Calculated properties

Task: estimate the r2SCAN+rVV10 result for tetragonal TaNb4MoAl2 [P-4m2, No. 115].
Answer: formation energy -0.22 eV/atom

Task: estimate the GGA-PBE result for HgTa2O6 [P21/c].
Answer: density 9.27 g/cm³, energy above competing phases 8 meV/atom and cohesive energy 6.19 eV/atom

Task: estimate the r²SCAN result for D022 vanadium trialuminide.
Answer: volume 14.4 Å³/atom

Q: What does r²SCAN give for orthorhombic YBeC2 [Pbam, No. 55]?
A: The density is 4.70 g/cm³, the energy above competing phases is 155 meV/atom, the cohesive energy is 6.03 eV/atom and the states at Fermi level is 0.18 per eV per atom.

Task: estimate the r²SCAN result for trigonal SrCd2As2 [P-3m1, No. 164].
Answer: density 5.94 g/cm³, energy above competing phases -92 meV/atom and cohesive energy 2.72 eV/atom

Q: What does r2SCAN+rVV10 give for trigonal Ba2IrVS6 [P-3m1, No. 164]?
A: The largest atomic moment is 0.69 μB, the magnetisation is 0.00 T and the lead of parallel spins over the best other order is 6 meV per magnetic atom.

Q: What does r2SCAN+rVV10 give for LiV2O4 spinel?
A: The largest atomic moment is 1.16 μB, the magnetisation is 0.51 T, the size of the spin polarisation at Fermi level is 98 % and the lead of parallel spins over the best other order is 6 meV per magnetic atom.

Q: What does r²SCAN give for hexagonal CoNiSn [P63/mmc, No. 194]?
A: The largest atomic moment is 1.26 μB, the magnetisation is 0.00 T, the size of the spin polarisation at Fermi level is 0.0 % and the lead of parallel spins over the best other order is -18 meV per magnetic atom.

Q: What does GGA-PBE give for monoclinic FeHfTa2O8 [P2, No. 3]?
A: The net magnetic moment is 0.00 μB/atom.

Task: estimate the vdW-DF-cx result for trigonal TlTa2Se4 [P3m1, No. 156].
Answer: density 9.19 g/cm³, energy above competing phases 17 meV/atom and states at Fermi level 0.59 per eV per atom

Q: What does r2SCAN+rVV10 give for trigonal NaTi2VSe4 [P-3m1, No. 164]?
A: The volume is 19.8 Å³/atom.

Q: What does HSE give for monoclinic Zr2SiO6 [C2/c, No. 15]?
A: The computed least direct gap is 5.78 eV.